Simulation summary

MgEr2 (space group I4/mmm, tetragonal)
functional: PBEsol
E_f: -0.09 eV atom⁻¹

MgZrSb2 (space group P-3m1, trigonal), point defect Cu_{Mg}, 1 of 9 replaced
functional: vdW-DF-cx
density of states within about 0.4 eV of the Fermi energy: 0.360 states/eV per atom